Simulation summary

[r2SCAN meta-GGA] diffusion of Al along the (10-12)[1-210] symmetric tilt GB in hcp Ru (remark: this method missed its lab check): ΔE for moving the solute from its most stable bulk Ru site to the segregation site (negative = downhill) = -0.59 eV